Computed values

[HSE] La2GaAl2Ge (P-6m2, no. 187), -0.5% biaxial strain in the (0001) plane: volume per atom = 23.8 Å³/atom
[GGA-PBEsol] BeMg3Te3S (Cm, no. 8): hole effective mass mh* harmonically averaged over directions = 0.406 m0, isotropic shear modulus μ (Hill approximation) = 16.71 GPa, Hill Young's modulus EH = 44.66 GPa, frequency of the highest optical mode at Γ in the computed cell = 447.9 cm⁻¹, mixing enthalpy with respect to Cm BeMg3Te4 and Cm BeMg3S4 = -0.439 meV per atom, Poisson's ratio (Voigt–Reuss–Hill average) = 0.337
[PBEsol0] Tl2PdHgBr6 (C2/m, no. 12): calculated band gap = 3.11 eV
[r²SCAN] ordered Zr2Sn0.5Ge0.5 (Imma, no. 74): a-axis length = 5.720 Å, b = 5.744 Å, unit-cell parameter c = 15.79 Å, ρ_calc = 7.121 g cm⁻³, ⟨dNN⟩ = 2.862 Å
[GGA-PBEsol] LaCuTe (P-6m2), on the lattice of LaPdTe: electronic density of states near the Fermi level (within about 0.2 eV) = 0.256 states/eV per atom, mean Fermi speed = 3.331 10⁵ m/s, direction-averaged Drude plasma frequency = 1.659 eV, intraband plasma energy for polarisation parallel to the basal plane = 1.722 eV, ħω_p,c = 1.525 eV, direction-averaged ρλ = 73.44 10⁻¹⁶ Ω m²
[r²SCAN] potassium hydride (R3m, no. 160): lowest q = 0 optical phonon frequency ν_opt (minus sign if imaginary) = 73.66 cm⁻¹, average ε∞ = 2.587, static refractive index n(0) averaged over directions = 1.609, refractive index difference ne − no = 0.001; vs lab value: KH (Fm-3m): refractive index 1.453 (at 589 nm, 298 K)
[HSE] MnGe4SSe4 (R3m, no. 160) (remark: not the ground state): magnetization M = 0.50 μB per atom
[r²SCAN] Ag4InGaO8 (I-4, no. 82): calculated band gap = 0.00 eV